Calculated properties

formula; symmetry; method; result
monoclinic UNa2GeTe4; P2/m; r²SCAN+rVV10; "me* along b 2.4 m0; electron effective mass along a direction 3° from [10−1] 7.8 m0; electron effective mass along a direction 4° from [101] 14 m0"
monoclinic CsBaSiO4H; P21; DFT-r2SCAN; "me* along b 0.49 m0; electron effective mass along [10−1] 0.49 m0; electron effective mass along a direction 6° from [101] 0.56 m0"
orthorhombic AgNaRb2Br4; Imma; r²SCAN+rVV10; "me* along b 0.33 m0; electron effective mass me* along the c direction 0.35 m0; effective electron mass in the a direction 0.36 m0"
Ca2InSbO6; P21/c; DFT-r2SCAN; "me* along b 0.39 m0; electron effective mass along a direction 11° from the reciprocal axis c* 0.43 m0; electron mass 11° off the a-axis 0.46 m0"